First-principles data

Within DFT-PBEsol, a neutral missing germanium atom (v_{Ge}) in scheelite-type HfGeO₄ (24-atom host supercell) is found to have a M_tot per cell of 4 Bohr magnetons and a largest local spin magnetic moment μ_spin of 0.588 Bohr magnetons. A 2D sheet of SO₆I₂ in C2/c, #15 (1 monolayer) was studied in r2SCAN+D4, where its theoretical smallest direct gap equals 2.586 eV.